Calculated properties

Cu2B2O3I2 (C2, #5) / DFT (r2SCAN) / incompressibility 23 GPa